Computed values

formula, space group, system, theory, volume [Å³/atom]
rhombohedral ZnCd4S3Se2, "R3m, No. 160", -, PET-OMAD-S (machine-learned potential), 25
AlSeF, C2/m, -, SCAN+rVV10, 19
Pb5Se4Te, I4/m, -, r2SCAN, 31
monoclinic ordered Sn0.125Ge0.125Si0.75, "C2, No. 5", I-4 ordering, GFN1-xTB (tight binding), 23
FeCoPtNi5, Pmm2, -, PET-OMat-S (machine-learned potential), 12
monoclinic SbTeSe3, "P2_1/m, No. 11", at 6 GPa, PET-OMat-S (machine-learned potential), 25
triclinic HgGaBr4, "P-1, No. 2", under biaxial strain of +3% in the (001) plane, HSE06+D3, 35
orthorhombic Au2AlGaS4, "I222, No. 23", -, LDA, 20
orthorhombic Mn5FeC2, "Pmn2_1, No. 31", at 6 GPa, r2SCAN, 9
orthorhombic Li2AgTaSe2S2, "Fmm2, No. 42", -, PET-MAD-S 1.6 (machine-learned potential), 24
tetragonal RaAgSCl, "P4/nmm, No. 129", -, r2SCAN, 27
triclinic PbAs2O2F8, "P-1, No. 2", -, rev-vdW-DF2, 15